crystal  space group  system  theory  remark  surface energy σ [J m⁻²]
Sn4Rh  No. 142  (001) slab, 11.6 Å slab  HISS  doubtful: it includes the strain energy of another functional's geometry  0.6
InGeTe3  P21/m  (010) surface, 4.2 Å film  PBEsol  -  0.3
Mo6TaTi2  No. 12  (010) slab, 6.6 Å slab  EAM (force field)  -  2.2
Mo2TiHfN4  No. 12  (010) slab, 7.2 Å slab  r2SCAN  -  2.4
CdPb4S3Se2  No. 160  (11-20) slab, 4.2 Å slab  r2SCAN  -  0.2
BaCu2HfSe4  I222  (001) surface, 12.7 Å film  TM  doubtful: it includes the strain energy of another functional's geometry  0.3
W3Ti  No. 225  (110) slab, 8.9 Å slab  HSE06  doubtful: it includes the strain energy of another functional's geometry  3.2
OsRb2F6  No. 225  (110) slab, 12.2 Å slab  SevenNet-l3i5 (machine-learned potential)  -  0.2